Computed values

Crystal	Case	Functional	Remark	Result
(0001)-oriented hexagonal La$_2$O$_3$ with a hydroxylated surface carrying 10.0 OH sites per nm²	C atom (in C4H13N2OTi; bonded to 3 H and N; one of 4 alike) of the adsorbed product of the step O-Ti(NMe2)3* + H2O → O-Ti(NMe2)2(OH)* + HNMe2 (earlier: Ti(NMe2)4 binds at O-H and loses NMe2 as HNMe2), adsorbed at an areal density of 0.83/nm²	r²SCAN ΔSCF on r²SCAN+rVV10 geometries	not checked against measurements; one of several forms of this termination; the surface is metastable, as it has a lower form; the product may have lower forms	initial-state part of the C 1s shift (relative to C bonded to 3 H and N in gaseous Ti(NMe2)4, a mean over 8 such atoms) -0.63 eV
bare TiN(100)	C atom (bonded to 3 H and B) of intact adsorbed BMe3, coverage 0.86 per nm²	r²SCAN ΔSCF on r²SCAN+rVV10 geometries	not checked against measurements	initial-state part of the C 1s shift (relative to C bonded to 3 H and B in gaseous BMe3, after adding the adsorbate-free surface's work function) -0.05 eV
silanol-terminated SiO$_2$ (α-cristobalite, (101) face) with 4.9 single ≡Si–OH sites per nm²	C atom (in C6H18ClSb2Si2; bonded to 3 H and Si; one of 6 alike) of the adsorbed product of the step O-SbCl2* + Sb(SiMe3)3 → O-SbCl(Sb(SiMe3)2)* + SiMe3Cl (earlier: SbCl3 binds at O-H and loses Cl as HCl), adsorbed at an areal density of 0.61/nm²	r²SCAN ΔSCF on r²SCAN+rVV10 geometries	not checked against measurements; the product may have lower forms	initial-state part of the C 1s shift (relative to C bonded to 3 H and Si in gaseous Sb(SiMe3)3) 0.51 eV
clean (0001) surface of β-Si$_3$N$_4$	C atom (bonded to 3 C and Ru) of intact adsorbed Ru(EtCp)2, adsorbed at an areal density of 0.67/nm²	r²SCAN ΔSCF on r²SCAN+rVV10 geometries	not checked against measurements; the surface is metastable, as it has a lower form; partly dissociated, with a bond stretched by over 18%	initial-state part of the C 1s shift (relative to C bonded to 3 C and Ru in gaseous Ru(EtCp)2) 2.24 eV